First-principles data

crystal; space group; theory; result
Sc2TiInC; P4/mmm, No. 123; DFT-r2SCAN; "avg. Bader vol. (Sc) 11.3 Å3; avg. Bader vol. (Ti) 12.7 Å3; avg. Bader vol. (In) 35.3 Å3; avg. Bader vol. (C) 16.6 Å3"
PaZrBr5; P2_1/m, No. 11; r²SCAN+rVV10; "avg. Bader vol. (Pa) 22.9 Å3; avg. Bader vol. (Zr) 16.3 Å3; avg. Bader vol. (Br) 31.9 Å3"